r²SCAN run on ordered Cs2W1.5Mo1.5O10 (C2, no. 5) finished: net spin moment = 0.0 μB per atom
the static χ⁽²⁾, static, by perturbation theory run on CsSbAsF7 (P-1, no. 2) finished: maximum static SHG coefficient for parallel polarizations = 0.00 pm/V, static Kurtz–Perry effective NLO coefficient dKP = 0.00 pm/V
r²SCAN run on ScSn4 (Cmmm, no. 65) finished: average volume per atom = 25 Å³/atom
a calculation of effective masses (r2SCAN on HSE06+D3's structure, without spin-orbit coupling) run on 3R-ZrCl2 (R3m) (remark: or more) finished: hole effective mass in the heaviest direction = 50 m0
linear response in PBEsol run on Na2PdH4 (I4/mmm) finished: EPC constant λ = 0.32
LDA run on Zr2Ir (I4/mcm, no. 140) finished: ρ = 10.80 g/cm³, DOS at the Fermi level = 1.27 per eV per atom
r2SCAN+rVV10 run on Pd2TiTe2 (I-42d, no. 122) finished: theoretical lowest direct bandgap = 0.64 eV
PBEsol, for the best-conducting or the mean polarisation run on Mg2ZnGa (Fm-3m), wavelength: 800, thickness: 10 finished: energy of the lowest-lying plasmon mode for the most conducting or the mean polarization = 12.33 eV
r²SCAN run on MgS2 (Pa-3, no. 205) finished: net spin moment = 0.0 μB per atom
r²SCAN run on OsIrAl2 (Fm-3m) finished: formation energy from the elements = -0.8 eV per atom
r2SCAN+rVV10 run on LiFeSe2 (I-42d, no. 122) finished: theoretical Eg = 1.1 eV
r²SCAN run on high-temperature BaSiO3 (remark: without LO-TO splitting) finished: highest Γ-point phonon frequency = 1037 cm-1
r²SCAN run on Ti2NbO2N3 (C2/m, no. 12) finished: average volume per atom = 12 Å³/atom
r²SCAN run on ordered LiMgHg2.5Cd0.5 (P4/mmm, no. 123) finished: ρ = 9.83 g/cm³, decomposition energy (negative if stable) = 0 meV/atom, cohesive energy per atom = 1.25 eV per atom, DOS at the Fermi level = 0.29 per eV per atom
r2SCAN+rVV10 run on CsLi2BaCl5 (P4/mmm) (remark: without LO-TO splitting) finished: highest Γ-point phonon frequency = 387 cm-1
r2SCAN+rVV10 run on Li2Ti6O13 (C2/m, no. 12) finished: formation energy from the elements = -3.2 eV per atom
HSE06 run on pyrochlore Sm2Zr2O7 (remark: 4f levels left out) finished: theoretical Eg = 4.8 eV
r2SCAN+rVV10 run on ordered CdGe0.5Si0.5As2 (I-4, no. 82) finished: average volume per atom = 24 Å³/atom
r²SCAN run on MgNi2B2 (I4/mmm, no. 139) finished: formation energy from the elements = -0.3 eV per atom
r²SCAN run on SrLa4Ti4O15 (P321, no. 150) finished: average volume per atom = 12 Å³/atom
r²SCAN run on BaCu2As2 (P4/nmm, no. 129) finished: ρ = 6.91 g/cm³, decomposition energy (negative if stable) = 18 meV/atom, cohesive energy per atom = 3.72 eV per atom, DOS at the Fermi level = 0.35 per eV per atom
r2SCAN+rVV10 run on Al(N3)Cl2 (C2/m) finished: formation energy from the elements = -0.8 eV per atom
HSE06 run on Na2TeO4 (Cmmm, no. 65) finished: theoretical Eg = 3.7 eV
r2SCAN+rVV10 run on Pt2Pb (Fd-3m, no. 227) finished: ρ = 17.55 g/cm³, decomposition energy (negative if stable) = 36 meV/atom, cohesive energy per atom = 5.27 eV per atom, DOS at the Fermi level = 0.42 per eV per atom
LDA run on YNiB4 (Cmmm, no. 65) finished: formation energy from the elements = -0.6 eV per atom
r2SCAN+rVV10 run on RbCdScSe3 (Cmcm, no. 63) finished: wavenumber of the softest optical phonon = 43 cm-1, wavenumber of the highest vibrational mode at the Brillouin zone center with TO–LO splitting = 266 cm-1, total hyperbolic bandwidth = 166 cm-1, ω_min of the polar optical modes = 46 cm-1
Slack's formula on r2SCAN+rVV10's elastic constants run on Cs2NiSb2 (Cmcm, no. 63) finished: lattice thermal conductivity at 300 K from the Slack model = 0.7 W/mK
PBEsol run on Ca2GaSi3 (R3m, no. 160) finished: bulk resistivity at room temperature = 55 uOhm cm
r2SCAN+rVV10 run on Cs2CuScI6 (Fm-3m, no. 225) finished: mean effective mass m* of the heavier charge carrier = 0.97 m0, mean effective mass ratio max(me*, mh*)/min(me*, mh*) = 1.54
an independent-particle absorption spectrum (r2SCAN, shifted to HSE06's gap) run on BaHgO2 (R-3m, no. 166) finished: optical anisotropy Δn (589 nm) = 0.331, RI at 589 nm = 1.93, theoretical optical absorption edge minus bandgap = 0.11 eV
r²SCAN run on NaAlS2 (I4/mcm, no. 140) finished: ρ = 2.37 g/cm³, decomposition energy (negative if stable) = 44 meV/atom, cohesive energy per atom = 4.02 eV per atom
r²SCAN run on FeSeS (Pmn21) finished: ε(0) = 21